| Formula | Symmetry | System | Theory | Remark | Result |
|---|---|---|---|---|---|
| Sc6Zn4CdSi | Cmmm | - | DFT-r2SCAN | - | density of states within about 0.4 eV of the Fermi level 0.645 states/eV per atom; energy of mixing from Sc6Zn5Si and Sc6Cd5Si in the Cmmm structure 9.853 meV/atom |
| (010) LiLa2ReO6 surface | P21/c | slab thickness = 5.7 Å | DFT-PBEsol | - | electron affinity 3.97 eV |
| Ti2Pt2InBi | I-42d | - | HISS | - | theoretical band gap 1.19 eV |
| FeCo3Ni8 | P-31m | - | r2SCAN+rVV10 | - | net moment 1.16 μB per atom |
| WPtAl | I-4m2 | neutral C in an interstitial position, 24 atoms per supercell | DFT-r2SCAN | - | density of states within about 0.4 eV of the Fermi level 0.468 states/eV per atom |
| Pt2CuZn | P4/mmm | Pd substituting for Cu, 1 in 8 | DFT-HSE06 | - | density of states within about 0.4 eV of the Fermi level 0.341 states/eV per atom |
| A15 Ta3Au | Pm-3n | Pt replacing Ta, 1 of 24 replaced | vdW-DF2 | doubtful: it includes the strain energy of another functional's geometry | substitution energy -0.72 eV |
| (001) TaPt2 surface | Pnma | slab thickness = 17.0 Å | DFT-PBEsol | - | density of states within about 0.2 eV of the Fermi level 0.515 states/eV per atom |